Calculated properties

AuPd$_{2}$Sn$_{2}$Sb (R$\bar{3}$m, no. 166), on the lattice of AuIn2Sn2Sb by r2SCAN (remark: doubtful) -> average DOS within approximately ±0.2 eV of the Fermi level 0.518 states/eV per atom
NbNi$_{2}$Si$_{3}$ (P$\bar{4}$m2, no. 115) by PBEsol -> average DOS within approximately ±0.2 eV of the Fermi level 0.525 states/eV per atom, modulus of rigidity (Hill average) 65.45 GPa, VRH-averaged elastic modulus E 173.3 GPa, C$_{11}$ 271.7 GPa, C$_{12}$ 66.93 GPa, C$_{13}$ 136.1 GPa
RbCN (Cc), on the lattice of KCN by PBE0 -> theoretical band gap 7.4 eV
BaMgAl2Si (Imm2) by PET-MAD-S 1.6 (machine-learned potential) (remark: without LO-TO splitting) -> ω$_{max}$(Γ) 314 cm⁻¹
InSb$_{3}$STe$_{2}$Se$_{3}$ (Cm, no. 8) by PET-OMAD-S+D3(BJ) (machine-learned potential) -> modulus of rigidity (Hill average) 20.82 GPa, VRH-averaged elastic modulus E 55.00 GPa, maximum zone-centre phonon frequency ω$_{max}$ of the modelled cell 200.3 cm⁻¹, mixing enthalpy with respect to Cm InSb$_{3}$STe$_{5}$ and Cm InSb$_{3}$SSe$_{5}$ -4.862 meV per atom, Poisson's ratio (Hill) 0.321
TiGe (Cmcm, no. 63) by MS-B86bl (remark: doubtful) -> mean carrier speed at the Fermi energy 2.775 10⁵ m/s
MgZn$_{2}$O$_{3}$ (P6$_{3}$mc, no. 186) by LDA (remark: doubtful: it includes the strain energy of another functional's geometry) -> formation energy from the elements -2.2 eV per atom
ZrTiSe$_{2}$S$_{4}$ (Pm, no. 6) by r2SCAN+D3(BJ) -> volume per atom 21 A^3/atom